First-principles data

1. corundum (Al₂O₃), Al-site Hf, charge 0, spin 1/2, about C3 symmetry, nucleus: Al with 6 O at 1.86 to 2.00 Å, 2.78 Å from the atom with the most spin: HSE06 (remark: the isotropic part lacks core polarization) isotropic ²⁷Al HFCC -5.62 MHz, axial part b of the aluminum-27 hyperfine interaction (A∥ = A_iso + 2b) 1.14 MHz
2. wurtzite AlN, N-site As, charge +3, spin 1/2, about C1 symmetry, nucleus: Al with 3 N at 1.83 to 1.84 Å and 1 As at 2.53 Å, 2.53 Å from the atom with the most spin: PBEsol on HSE06 geometries (remark: the isotropic part lacks core polarization) isotropic ²⁷Al HFCC 6.89 MHz, axial part b of the aluminum-27 hyperfine interaction (A∥ = A_iso + 2b) 6.81 MHz
3. InGaZnO4 [P2/m], Al on Zn's site next to interstitial O, Ga and Zn ordered in rows, charge 0, spin 1/2, about C1 symmetry, nucleus: Al with 5 O at 1.79 to 1.87 Å, part of the defect, 1.79 Å from the atom with the most spin: DD-PBE0 on HSE06 geometries (remark: this charge is never the stable one; the isotropic part lacks core polarization) isotropic ²⁷Al HFCC -29.1 MHz, axial part b of the aluminum-27 hyperfine interaction (A∥ = A_iso + 2b) -0.88 MHz